crystal, symmetry, case, functional, remark, result
Ir2ZnGa, "Fm-3m, #225", -, DFT-LDA, doubtful, DOS within ~0.4 eV of E_F 0.321 states/eV per atom
RhSn2, "I4/mcm, #140", "point defect Ir_Rh, substitution level 1/8", r2SCAN+SOC, -, DOS within ~0.4 eV of E_F 0.347 states/eV per atom
Zr2WCr2Mo, "C2/m, #12", -, TM, -, enthalpy of formation -0.03 eV atom⁻¹
BaMoW2Se3, P21/m, -, PET-MAD-S 1.6 (machine-learned potential), -, transverse elastic wave velocity in the polycrystal 1.830 km/s; Θ_D (elastic) 213.8 K